First-principles data

Compound & Symmetry & System & Method & Remark & Result \\
\hline
ScNiCu & No. 107 & - & LDA & - & density of states within about 0.2 eV of the Fermi level 0.731 states/eV per atom; mean Fermi velocity 3.280 10⁵ m/s \\
V$_{3}$B$_{2}$ & No. 63 & - & MACE-MPA-0 (machine-learned potential) & doubtful: it relaxed to a cell whose proportions differ from the given one's by over 8% & shear modulus (Hill average) 95.68 GPa; Young's modulus (Hill average) 248.0 GPa; highest zone-centre vibration of the computed cell 560.9 cm⁻¹; Poisson's ratio (Hill average) 0.296; longitudinal speed of sound in a polycrystal 7.675 km/s; transverse speed of sound in a polycrystal 4.132 km/s \\
Mg6TlIn3Ga6 & C2 & - & PBEsol & - & density 5.636 g/cm³; mean distance to the nearest neighbour 2.953 Å; lattice constant a 6.052 Å; lattice constant b 17.88 Å; lattice constant c 6.068 Å; β of the conventional cell 92.31 ° \\
AgCd$_{2}$GaSe$_{4}$ & No. 121 & Al dopant on a Ga site, 1 of 5 replaced & r2SCAN & - & lattice constant a 6.081 Å; lattice constant c 11.60 Å; mean distance from the doped site to its 4 nearest neighbours 2.399 Å; change in volume per atom -0.104 % \\